Calculated properties

With DFT (PBEsol), we obtain for In-doped wurtzite GaN with In on 16.7% of cation sites ((0001) film, in-plane biaxial strain -1%, a single quasi-random Ga40In8N48 configuration) (remark: the same calculation in r2SCAN+rVV10 missed its lab check) an optical permittivity perpendicular to c of 6.19 and an optical permittivity along c of 6.48.
With PBE0-D3(BJ)/SMD//B3LYP-D4, we obtain for the hydrolysis of the Ge-Ge bond in Ge(OH)3-GeH3 (a cluster model of germanium) in aqueous solution (in neat water with 3 additional explicit waters, associative route) (remark: this method missed its lab check) a Gibbs energy of the reactant complex relative to the separated reactants (25 °C) of 10.8 kJ/mol, a Gibbs energy of the first intermediate relative to the separated reactants (adduct, 25 °C) of 84.1 kJ/mol, a Gibbs energy of the second transition state relative to the separated reactants (Ge-Ge breaks, 25 °C) of 149.9 kJ/mol, a Gibbs energy of the second intermediate relative to the separated reactants (with the bond broken and a new group on the center, 25 °C) of 147.6 kJ/mol, a Gibbs energy of the third transition state relative to the separated reactants (2 H transfers, 25 °C) of 147.6 kJ/mol and a Gibbs energy of the product complex relative to the separated reactants (25 °C) of 25.7 kJ/mol.
Calculations on the reaction O-H* + MoCl5 → O-MoCl4* + HCl at a full inhibitor layer of 3-hexyne (bound by hexyne + H* → C6H11*; 2.7 per nm²) on a-TiO2 slab with 4.1 surface OH per nm² (lateral cell area: 1.46 nm²) with rev-vdW-DF2//r²SCAN+rVV10 (remark: not checked against measurements; one patch of a glass that a learned potential made) yield a reaction energy (from the separated reactants to the separated products) of -0.82 eV.
With transition-state theory on r²SCAN+rVV10, we obtain for the reaction Hf(NO3)4 → HfN4O12* (with its ring open) at a full inhibitor layer of butanethiol (bound by BuSH → C4H9S* + ½ H2; 6.1 per nm²) on clean Cu(111) (at a gas pressure of 10 Pa, in a 1.48 nm² simulation cell) (remark: not checked against measurements; a higher saddle may lie on the way; a product has no bond to the surface, and might desorb; a surface atom is drawn up, over an unknown barrier; an unconfirmed saddle; with estimated vibrations) a log10 of the reverse rate constant in s⁻¹ (250 °C) of -3.2.
Calculations on IrSn4 in I41/acd, #142 (relaxed using the r2SCAN functional) with PBEsol + Boltzmann transport with a constant mean free path (remark: the same calculation in r2SCAN missed its lab check) yield an ordinary weak-field Hall coefficient at 295 K (negative if electron-like) (field along a) of 4.08 ×10⁻¹⁰ m³/C, an ordinary weak-field Hall coefficient at 295 K (negative if electron-like) (field along c) of 3.08 ×10⁻¹⁰ m³/C and an ordinary weak-field Hall coefficient at 295 K (negative if electron-like) (averaged over directions) of 3.74 ×10⁻¹⁰ m³/C.
With r2SCAN meta-GGA, we obtain for a Ga atom (bonded to 5 O; 3.27 Å from the defect) at an O vacancy holding two H (charge 0; as two H on metals; the missing O was bonded to 3 In and 1 Zn; nearest metals In at 2.1 Å, In at 2.3 Å, Zn at 2.3 Å, In at 2.4 Å and Zn at 2.9 Å) in InGaZnO4 in the amorphous phase (remark: such values missed their lab check; a learned potential made the glass; includes a lasting rearrangement of the glass) a quadrupole coupling C_Q of ⁷¹Ga of -21.2 MHz and a field-gradient asymmetry η of 0.46.
Calculations on an F atom (bonded to S; F-S 1.66 Å; one of 2 alike) of gaseous sulfur tetrafluoride (SF4) (molecule in vacuo) with r²SCAN ΔSCF on r²SCAN+rVV10 geometries yield a core-level F 1s binding energy (from the vacuum level, calibrated to one measured line) of 692.80 eV, a core-level F 1s binding-energy shift (relative to F bonded to H in gaseous HF) of -1.51 eV, an initial-state part of the F 1s shift (relative to F bonded to H in gaseous HF) of 0.58 eV and a final-state (screening) part of the F 1s shift (relative to F bonded to H in gaseous HF) of -2.09 eV.
Calculations on the 180° domain wall on (010) in polar orthorhombic (Pca21) HfO2 (wall model: tetragonal pattern reversed, polar layers in register (local Pbca symmetry), ε_biaxial = -3% across the polar axis) with DFT (PBEsol) (remark: not checked against measurements) yield a change in polarization across the wall (with oxygen crossing the cation plane) of 132.5 μC/cm².